## cubic GeK4Se4 (P-43n), substitutional bromine on the selenium site (Br_Se), Wyckoff 24i, at 0.1 0.35 0.61 in direct coordinates
r²SCAN+rVV10 with HSE06 band edges results
transition level ε(0/+) measured from the VBM: 1.62 eV
transition level ε(0/+) measured down from the CBM: 1.61 eV
transition level ε(-/0) measured from the VBM: 2.23 eV
transition level ε(-/0) measured down from the CBM: 1.00 eV

## Zn2Sn2As3N (C2), Ni on Sn's site
r²SCAN with HSE06 band edges results
transition level ε(-/0) measured from the VBM: 0.15 eV
transition level ε(-/0) measured down from the CBM: 0.14 eV

## 4H-silicon carbide, substitutional arsenic on the silicon site complexed with substitutional oxygen on the carbon site (As_Si–O_C)
r²SCAN results
transition level ε(2+/3+) measured from the VBM: -0.30 eV
transition level ε(+/2+) measured from the VBM: 0.28 eV

## diamond cubic silicon, substitutional indium (In_Si)
r²SCAN with HSE06 band edges results
remark: further charges may be stable
transition level ε(-/0) measured from the VBM: 0.24 eV
transition level ε(-/0) measured down from the CBM: 0.91 eV
expt.: Si (Fd-3m): defect level above the valence band = 0.16 eV (for In, deep acceptor), defect level above the valence band = 0.165 eV (for In, acceptor)

## α-SnO (P4/nmm), F on O's site next to a vacancy of O
HSE06 results
transition level ε(+/3+) measured from the VBM: 0.19 eV
transition level ε(+/3+) measured down from the CBM: 0.42 eV

## MgZnSe2 (I-42d), interstitial H
r²SCAN+rVV10 with HSE06 band edges results
transition level ε(-/+) measured from the VBM: 1.74 eV
transition level ε(-/+) measured down from the CBM: 1.32 eV

## trigonal ordered MoSe1.5S0.5 (P3m1), substitutional fluorine on the sulfur site (F_S)
r²SCAN+rVV10 with HSE06 band edges results
transition level ε(0/+) measured from the VBM: 0.52 eV
transition level ε(0/+) measured down from the CBM: 0.70 eV

## chalcopyrite CuAlS2 (I-42d), Al on S's site
r²SCAN with HSE06 band edges results
transition level ε(+/2+) measured from the VBM: 0.55 eV
transition level ε(+/2+) measured down from the CBM: 2.61 eV
transition level ε(0/+) measured from the VBM: 1.49 eV
transition level ε(0/+) measured down from the CBM: 1.67 eV
transition level ε(-/0) measured from the VBM: 2.36 eV
transition level ε(-/0) measured down from the CBM: 0.80 eV

## HgCd3Se4 (P-43m), La on Hg's site
HSE06 results
remark: further charges may be stable
transition level ε(0/+) measured from the VBM: 1.07 eV
transition level ε(0/+) measured down from the CBM: 0.00 eV

## orthorhombic barium orthosilicate (Pnma), hydrogen interstitial (H_i)
DD-RSH-CAM results
transition level ε(-/+) measured from the VBM: 5.60 eV
transition level ε(-/+) measured down from the CBM: 2.61 eV

## orthorhombic AsMgPSn (I2_12_12_1), substitutional lithium on the magnesium site (Li_Mg)
DD-RSH-CAM results
transition level ε(-/0) measured from the VBM: 0.04 eV
transition level ε(-/0) measured down from the CBM: 1.82 eV

## K3AlAs2 (P-1), Mg on Al's site, site 2i at 0.43 0.28 0.08
r²SCAN+rVV10 with HSE06 band edges results
remark: further charges may be stable
transition level ε(-/0) measured from the VBM: 0.36 eV
transition level ε(-/0) measured down from the CBM: 0.79 eV